Calculated properties

VNi (P4/mmm) was studied in DFT-PBEsol, where its electronic density of states near the Fermi level (within about 0.2 eV) equals 0.947 states/eV per atom, its average Fermi velocity equals 3.527 10⁵ m/s, its G_H equals 95.24 GPa, its Hill-averaged Young's modulus equals 250.6 GPa, its elastic constant C11 equals 416.6 GPa and its elastic constant C12 equals 93.70 GPa.